Sr3N in P63/mcm
functional: r²SCAN
square root of the Fermi-surface average of v_F²: 4.29 10⁵ m/s
Drude plasma frequency anisotropy ratio at the r2SCAN level (largest over second largest of the three axes): 1.2

Ge1 Lu1 Zn1 in P6_3/mmc
functional: r²SCAN
square root of the Fermi-surface average of v_F²: 6.39 10⁵ m/s
ratio of the second-smallest to the smallest plasma frequency: 2.0

antiperovskite Fe3RhN
functional: r²SCAN
square root of the Fermi-surface average of v_F²: 2.82 10⁵ m/s
majority-spin plasma frequency squared minus minority-spin plasma frequency squared: -1.1 eV²

Ag1 O1 in P4_2/mmc
functional: r²SCAN
square root of the Fermi-surface average of v_F²: 3.79 10⁵ m/s

Ni2 Y3 in C2/m
functional: r²SCAN
square root of the Fermi-surface average of v_F²: 2.89 10⁵ m/s

Ca2 Ge3 Sr3 in I4cm
functional: r²SCAN
square root of the Fermi-surface average of v_F²: 2.47 10⁵ m/s

B12 Ti1 in Fm-3m
functional: r²SCAN
square root of the Fermi-surface average of v_F²: 8.57 10⁵ m/s

Rh1 Sn4 in P3_121
functional: r²SCAN
square root of the Fermi-surface average of v_F²: 3.55 10⁵ m/s

Fe1 H2 Ta2 in I4/mmm
functional: r²SCAN
square root of the Fermi-surface average of v_F²: 3.69 10⁵ m/s

Ca1 Ga1 in Cmcm
functional: r²SCAN
square root of the Fermi-surface average of v_F²: 6.18 10⁵ m/s
ratio of the second-smallest to the smallest plasma frequency: 1.2

B1 C1 Ta2 in Cmcm
functional: r²SCAN
square root of the Fermi-surface average of v_F²: 6.02 10⁵ m/s

Ta2W2Al11 in C2/m
functional: r²SCAN
square root of the Fermi-surface average of v_F²: 2.11 10⁵ m/s

Ge1 Mn2 Rh4 Sn1 in R-3m
functional: r²SCAN
square root of the Fermi-surface average of v_F²: 6.17 10⁵ m/s
majority-spin plasma frequency squared minus minority-spin plasma frequency squared: 17.2 eV²

Br1 C1 La2 in R-3m
functional: r²SCAN
square root of the Fermi-surface average of v_F²: 4.80 10⁵ m/s
ratio of the second-smallest to the smallest plasma frequency: 3.4

α-V2C
functional: r²SCAN
square root of the Fermi-surface average of v_F²: 2.37 10⁵ m/s

Fe1 Ir1 Rh4 in P4/mmm
functional: r²SCAN
square root of the Fermi-surface average of v_F²: 3.89 10⁵ m/s